Simulation summary

At the r²SCAN level, TaTiMg in P4/nmm, No. 129 shows a bulk modulus B$_0$ of 84 GPa.
At the r²SCAN level, molybdenum diarsenide in C2/m, No. 12 shows an E$_{form}$ of -0.3 eV atom⁻¹.
According to r²SCAN, Ir$_2$MgLaGe$_2$ in P-3m1, No. 164 has an average interband ε₂ between 800 and 2500 nm of 19.
At the r²SCAN level, kilchoanite (tricalcium disilicate) shows an electron m* (∥ c) of 0.51 m₀, an a-axis electron effective mass of 0.53 m₀ and an electron effective mass along [010] of 0.56 m₀.
According to r²SCAN, Ga$_4$Ag$_2$YCa in Amm2, No. 38 has a calculated bandgap of 0.0 eV.
At the r²SCAN level, MgPbTeO$_6$ in P-31c, No. 163 shows an effective mass of electrons of 0.23 m₀.
According to r²SCAN, Ni$_8$Mg$_3$Ca in R3m, No. 160 has a magnetisation μ$_{0M}$ of 0.18 T and a P(E$_F$) of -41 %.
At the r²SCAN level, In$_2$IrY in Cmcm, No. 63 shows a ⟨V$_{Bader}$⟩(Y) of 16.4 Å^3, a ⟨V$_{Bader}$⟩(Ir) of 26.6 Å^3 and a ⟨V$_{Bader}$⟩(In) of 22.2 Å^3.
At the r²SCAN level, FeMn$_3$S$_4$ in P-43m, No. 215 shows an electric field gradient V$_{zz}$ at S of -2.08 ×10²¹ V/m², an EFG asymmetry (S) of 0.09, a magnitude of the S quadrupole coupling constant of 3.48 MHz and a maximum sulfur nuclear quadrupole resonance (NQR) frequency of 1.74 MHz.
At the r²SCAN level, CuIr$_2$Y$_2$ in C2/c, No. 15 shows an imaginary part of the dielectric constant due to interband transitions at 0.5 eV of 60, an imaginary part of the dielectric constant due to interband transitions at 0.75 eV of 36, an imaginary part of the dielectric constant due to interband transitions at 1 eV of 32, an imaginary part of the dielectric constant due to interband transitions at 1.25 eV of 29, an imaginary part of the dielectric constant due to interband transitions at 1.5 eV of 24 and an imaginary part of the dielectric constant due to interband transitions at 2 eV of 20.
According to r2SCAN+rVV10, La3AlCrSe7 in P1 has an E$_{form}$ of -1.8 eV atom⁻¹.
At the r²SCAN level, Zn$_3$AuNi$_2$Zr$_2$Hf in Amm2, No. 38 shows an imaginary part of the dielectric constant due to interband transitions at 0.5 eV of 80, an imaginary part of the dielectric constant due to interband transitions at 0.75 eV of 33, an imaginary part of the dielectric constant due to interband transitions at 1 eV of 22, an imaginary part of the dielectric constant due to interband transitions at 1.25 eV of 17, an imaginary part of the dielectric constant due to interband transitions at 1.5 eV of 22 and an imaginary part of the dielectric constant due to interband transitions at 2 eV of 34.
At the r²SCAN level, Sn$_2$Ga$_2$Au$_7$Ca in Cmmm, No. 65 shows a ⟨V$_{Bader}$⟩(Ca) of 12.4 Å^3, a ⟨V$_{Bader}$⟩(Au) of 23.0 Å^3, a ⟨V$_{Bader}$⟩(Ga) of 13.4 Å^3 and a ⟨V$_{Bader}$⟩(Sn) of 20.7 Å^3.
At the r2SCAN+rVV10 level, Sn$_3$BrCl$_5$ in C2/m, No. 12 shows a ⟨V$_{Bader}$⟩(Sn) of 24.0 Å^3, a ⟨V$_{Bader}$⟩(Br) of 39.4 Å^3 and a ⟨V$_{Bader}$⟩(Cl) of 33.9 Å^3.
At the r2SCAN+rVV10 level, Bi$_3$ScBa$_3$ in Cmce, No. 64 shows an electric field gradient V$_{zz}$ at Sc of 2.06 ×10²¹ V/m², an EFG asymmetry (Sc) of 0.04, a magnitude of the Sc quadrupole coupling constant of 10.9 MHz and a maximum scandium nuclear quadrupole resonance (NQR) frequency of 2.34 MHz.
According to r2SCAN+rVV10 shifted to the HSE06 gap, K4HfSe4 in P42/nmc has a direct absorption edge (α = 1 μm⁻¹) of 4.08 eV, a calculated optical absorption onset relative to E$_g$ of 0.39 eV, a direct absorption edge (α = 10 μm⁻¹) of 4.21 eV, a direct absorption coefficient at 589 nm of 0.00 per μm and a maximum theoretical PV efficiency for a 0.5-micrometer-thick absorber (direct absorption only) of 0.0 %.
According to r²SCAN, HgCeLaO$_2$ in I4mm, No. 107 has a color coordinate L* of 57, a redness (a*) of 8, a CIELAB b* of 3 and a CIE 1976 a,b chroma of 8.
At the r²SCAN level, Zn$_6$MnZr$_2$ in P-3m1, No. 164 shows a magnitude of the Mn quadrupole coupling constant of 12.3 MHz, a maximum manganese nuclear quadrupole resonance (NQR) frequency of 3.69 MHz, an electric field gradient V$_{zz}$ at Zn of 2.27 ×10²¹ V/m², an EFG asymmetry (Zn) of 0.29, a magnitude of the Zn quadrupole coupling constant of 6.69 MHz and a maximum zinc nuclear quadrupole resonance (NQR) frequency of 1.97 MHz.
According to r2SCAN+rVV10, PdTeI in P4$_2$/mmc, No. 131 has an average partial charge on palladium by Bader partitioning of -0.04 e, an average partial charge on tellurium by Bader partitioning of 0.26 e and an average partial charge on iodine by Bader partitioning of -0.23 e.
According to r²SCAN, Mn$_3$Ti$_2$Si in P6$_3$/mmc, No. 194 has a modulus of elasticity in shear of 105 GPa, a Young's modulus (Y) of 237 GPa, a Poisson ratio of 0.13, a volumetric mass density of 5.92 g/cc, an inverse volume compressibility of 107 GPa and a universal anisotropy index (5G_V/G$_R$ + K$_V$/K$_R$ − 6) of 0.04.
At the r²SCAN level, LaAgAl5 in P4/mmm shows an average partial charge on lanthanum by Bader partitioning of 0.94 e, an average partial charge on silver by Bader partitioning of -2.45 e and an average partial charge on aluminum by Bader partitioning of 0.30 e.
At the r²SCAN level, Ru$_3$CeSi$_2$ in P6/mmm, No. 191 shows a site-resolved magnetic moment (Ce) of 0.66 μB and a site-resolved magnetic moment (Ru) of -0.10 μB.
According to r²SCAN, Ga$_3$AgCu$_4$Y$_2$ in P-4m2, No. 115 has a calculated bandgap of 0.0 eV.
At the r²SCAN level, La$_2$NF in R-3m, No. 166 shows a nearest-neighbour La–N distance of 2.53 Å and a nearest-neighbour La–F distance of 2.75 Å.